r2SCAN+rVV10 on rescaled PBEsol geometries run on cubic nickel (Ni) (Fm-3m), [011]-oriented step edge on the (100) face, non-reconstructed (7 -1 1) vicinal slab, 1 ML step height, 8.6 Å terrace width (remark: such dipoles came out smaller than the few measured ones) finished: dipole moment per step-edge period μ_step (positive for a work function decrease) = 0.126 D